CuNbO₃ (R3̄c) by DFT-HSE06 → heat of formation -1.98 eV/atom
LuCuO₂ (R3̄m) by r2SCAN+U → maximum phonon frequency ω_max at the Gamma point (no NAC) 679 cm-1, fraction of the total IR intensity in the strongest line 63 %, I_IR of the most intense line 1301 km/mol per formula unit, summed intensity of all IR-active modes per unit volume 35.66 km/mol per Å³, wavenumber of the most intense infrared absorption band 315 cm-1
PdPt2Be6 (C222), spin-orbit: if heavy by Ziman's formula (on r2SCAN's electron-phonon coupling, with PBEsol's spin-orbit correction) → temperature coefficient of the phonon-limited resistivity at 300 K 0.437 % per K
NaBiW2O8 (I-4) by Boltzmann equation in r2SCAN → r2SCAN BTE coherent share of κ_lat at 300 K 34.00 %, maximum-to-minimum directional phonon thermal conductivity ratio at 300 K from the r²SCAN functional 1.2, lattice thermal conductivity along the least conductive direction at 300 K (r2SCAN) 1.13 W/(m·K), mean relative phonon linewidth at 300 K (r2SCAN) 5.4 %, average κ_L at 300 K (BTE, r2SCAN) 1.28 W/(m·K)